Computed values

When BaVNiP2 in I-4m2, no. 119 is calculated with PBEsol, the lattice constant a is 3.860 Å, the unit-cell parameter c is 12.51 Å, the ρ is 5.504 g/cm³, the mean distance to the closest neighbouring atom is 2.499 Å and the minimum interatomic distance is 2.294 Å.
We ran PBEsol on a Hg_Al center in Zr6RhAl2 in P-62m, no. 189 (site fraction 1/6) and found that its density of electronic states g(E) within roughly 0.4 eV on either side of the Fermi level is 1.040 states/eV per atom.
We ran PBEsol+D3(BJ) on a S_N center (next to 4 Al) in Ga4Al3N3P4 in Cm, no. 8 (site fraction 1/9) (remark: doubtful) and found that its net μ_spin per cell is 0.250 μB and its largest atomic spin magnetic moment is 0.015 μB.
We ran DD-PBE0 on a Sb_S center (site 1 of 2) in SrCa5S6 in C2/m, no. 12 (site fraction 1/18) and found that its calculated largest gap near EF is 1.282 eV, its calculated energy gap between occupied and unoccupied states is 1.275 eV, its net μ_spin per cell is 1 μB and its largest atomic spin magnetic moment is 0.476 μB.